ScTiN2 (R-3m) by DFT (PBEsol) -> bulk resistivity at room temperature 13.3 μΩ-cm
ThIr3 (Pm-3m) by r2SCAN meta-GGA -> bulk resistivity at room temperature 8.5 μΩ-cm
Ca2PdH4 (I4/mmm) by r2SCAN meta-GGA -> bulk resistivity at room temperature 16.4 μΩ-cm
NiPtAl2 (Fm-3m) by DFT (PBEsol) -> bulk resistivity at room temperature 10.3 μΩ-cm
CoPtP (P4/nmm) by DFT (PBEsol) -> bulk resistivity at room temperature 24.5 μΩ-cm
NaCl-type PaN by DFT (PBEsol) -> bulk resistivity at room temperature 2.5 μΩ-cm
rock salt SnSb by DFT (PBEsol) -> bulk resistivity at room temperature 9.1 μΩ-cm [experimental value: SnSb (phase not stated): resistivity 28.4 μΩ cm (298 K)]
NaNbWB6 (R3m) by r2SCAN meta-GGA -> bulk resistivity at room temperature 16.0 μΩ-cm
ScSb (P63/mmc) by DFT (PBEsol) -> bulk resistivity at room temperature 18.2 μΩ-cm
Ni3Pb2S2 (R-3m) by r2SCAN meta-GGA -> bulk resistivity at room temperature 89.6 μΩ-cm
BaIn4 (I4/mmm) by r2SCAN meta-GGA -> bulk resistivity at room temperature 28.3 μΩ-cm
BaRh2P2 (I4/mmm) by r2SCAN meta-GGA -> bulk resistivity at room temperature 36.3 μΩ-cm
KIr2As2 (I4/mmm) by r2SCAN meta-GGA -> bulk resistivity at room temperature 29.9 μΩ-cm
LaSiH (Cmcm) by r2SCAN meta-GGA -> bulk resistivity at room temperature 34.2 μΩ-cm
KZr3C2O2 (R-3m) by r2SCAN meta-GGA -> bulk resistivity at room temperature 20.9 μΩ-cm
LiMgPtAl (F-43m) by r2SCAN meta-GGA -> bulk resistivity at room temperature 6.0 μΩ-cm